DFT results

W(110), with half a layer of O in threefold hollows (2×1), adsorbed product of the step Ti(NMe2)4 → Ti(NMe2)3* + NMe2*, coverage 0.88 per nm² by r2SCAN on r2SCAN+rVV10 geometries (remark: the product may have lower forms) → work function with the adsorbate 4.17 eV
bare Ge(100) with asymmetric dimers in a p(2×2) arrangement, reaction SiH(NMe2)3 → SiH(NMe2)2* + NMe2* (dissociative adsorption), 1.28 nm² cell by rev-vdW-DF2//r2SCAN+rVV10 (remark: not checked against measurements) → adsorption energy before reaction (negative if bound) -1.24 eV, reaction energy (from the separated reactants to the product) -0.95 eV, reaction energy (from the separated reactants to the product, at the best site found) -1.15 eV